Computed values

compound, space group, case, method, remark, result
Os, "P63/mmc, hexagonal", N_{i} diffusion, PBEsol on rescaled r²SCAN geometries, the same calculation in r2SCAN missed its lab check on diffusivities; reaching this path from the most stable site may cost more, migration barrier for 3D diffusion without ZPE correction 1.62 eV; ZPE-corrected 3D migration barrier (ZPE from r2SCAN) 1.57 eV
RuSi, "Pm-3m, cubic", "Ar_{i} diffusion, in its equilibrium configuration Ar kicks out a host Si atom and occupies its site", r2SCAN, "not checked against measurements; the small cell strains the interstitial, raising its energy; the small cell strains the saddle, raising its energy", migration barrier for 3D diffusion without ZPE correction 1.60 eV; activation barrier for 3D migration including zero-point vibrational energy 1.58 eV
Ni, "Fm-3m, cubic", "Br_{i} diffusion, FM spin configuration", PBEsol on rescaled RPBE geometries, "not checked against measurements; the small cell strains the interstitial, raising its energy; the small cell strains the saddle, raising its energy", migration barrier for 3D diffusion without ZPE correction 0.61 eV; migration energy E_m for three-dimensional diffusion including RPBE ZPE 0.60 eV
Nb, "Im-3m, cubic", B_{i} diffusion, PBEsol on rescaled r²SCAN geometries, the same calculation in r2SCAN missed its lab check on diffusivities, migration barrier for 3D diffusion without ZPE correction 0.89 eV; ZPE-corrected 3D migration barrier (ZPE from r2SCAN) 0.85 eV
TiAlN2, "I41/amd, tetragonal", "S_{i} diffusion, in its equilibrium configuration S kicks out a host N atom and occupies its site", r²SCAN+rVV10 on rescaled r²SCAN geometries, "not checked against measurements; the small cell strains the interstitial, raising its energy; the small cell strains the saddle, raising its energy; a lower path may have been missed", migration barrier for 3D diffusion without ZPE correction 3.83 eV; ZPE-corrected 3D migration barrier (ZPE from r2SCAN) 3.82 eV
IrAl, "Pm-3m, cubic", I_{i} diffusion, PBEsol on rescaled r²SCAN geometries, "not checked against measurements; the real crystal is probably full of vacancies, unlike this ideal one; the small cell strains the interstitial, raising its energy; the small cell strains the saddle, raising its energy", migration barrier for 3D diffusion without ZPE correction 1.19 eV; ZPE-corrected 3D migration barrier (ZPE from r2SCAN) 1.18 eV
Mo2C, Pbcn, "N migration by the interstitial mechanism, at rest N takes a site of C and pushes that atom out", r²SCAN+rVV10 on rescaled r²SCAN geometries, "not checked against measurements; the lowest interstitial has a host atom off its site, which may take a high barrier to reach; in the undisturbed crystal it would dissolve less, bind to vacancies more strongly and perhaps move faster; reaching this path from the most stable site may cost more", migration barrier for 3D diffusion without ZPE correction 2.52 eV; ZPE-corrected 3D migration barrier (ZPE from r2SCAN) 2.54 eV
Ti5Si3, "P63/mcm, hexagonal", F_{i} diffusion, r²SCAN+rVV10 on rescaled r²SCAN geometries, not checked against measurements, migration barrier for 3D diffusion without ZPE correction 4.48 eV; ZPE-corrected 3D migration barrier (ZPE from r2SCAN) 4.48 eV
Ru2Al3, "I4/mmm, tetragonal", S_{i} diffusion, RPBE on rescaled r²SCAN geometries, not checked against measurements, migration barrier for 3D diffusion without ZPE correction 2.78 eV; ZPE-corrected 3D migration barrier (ZPE from r2SCAN) 2.76 eV
Ta, "P42/mnm, tetragonal", H_{i} diffusion, r2SCAN, this method missed its lab check on activation energies, migration barrier for 3D diffusion without ZPE correction 0.52 eV; activation barrier for 3D migration including zero-point vibrational energy 0.52 eV
Pd, "Fm-3m, cubic", He_{i} diffusion, r2SCAN, "not checked against measurements; run without spin, though r2SCAN would give the crystal moments", migration barrier for 3D diffusion without ZPE correction 0.09 eV; activation barrier for 3D migration including zero-point vibrational energy 0.05 eV